DFT results

Crystal  Symmetry  System  Method  Electron affinity (EA) [eV]
Sc2O3  R-3c  (10-11) surface, ending in O over Sc, from the bulk band edges  DFT-r2SCAN  1.91
olivine-type Mg2SiS4  Pnma  (100) surface, ending in Mg over 2 S, from the bulk band edges  DFT-HSE06  3.55
β-strontium carbodiimide (11-20) surface  -  outermost layer SrCN2, subsurface SrCN2, from the bulk band edges  DFT-r2SCAN  0.85
Ce3Si2S8Br (20-1) surface  C2/c, No. 15  outermost layer S, subsurface S, S and S, from the bulk band edges  DFT-r2SCAN  4.67
PdBaF4 (100) surface  I4/mcm, No. 140  outermost layer 2 F, subsurface BaPd, from the bulk band edges  DFT-HSE06  3.48
orthorhombic monopotassium phosphate (010) surface  -  outermost layer H, subsurface O and O, from the bulk band edges  DFT-HSE06  0.35
NiV2O6  P-1  (010) surface, ending in 3 O over V, from the bulk band edges  DFT-HSE06  5.35
Bi3ScSe6  P21/m  (100) surface, ending in Bi over Se, from the bulk band edges  r2SCAN+rVV10  3.98
Ag2PdF4  I4/mmm  (301) surface, ending in AgF2 over Pd, from the bulk band edges  DFT-HSE06  4.04
Ag2SrGeF8 (001) surface  P2/m, No. 10  outermost layer 3 F, subsurface SrGe, from the bulk band edges  DFT-HSE06  3.80
W3Se2S4 (0001) surface  P3m1, No. 156  outermost layer S, subsurface W, S and Se, from the bulk band edges  DFT-HSE06  4.08
Ag2TiO3  C2/c  (110) surface, ending in Ag over O and TiO, from the bulk band edges  DFT-r2SCAN  4.02